First-principles data

| Crystal | Method | Interfacial energy per unit area (γ_int) [J/m^2] |
|---|---|---|
| Cu₂As–zinc oxide (101̄0) interface | r2SCAN | 1.05 |
| strontium monosilicide–aluminum nitride (0001) interface | r2SCAN | 1.58 |
| chromium–aluminum phosphide (001) interface | r2SCAN | 1.51 |
| osmium diboride–aluminum nitride (101̄0) interface | r2SCAN | 2.64 |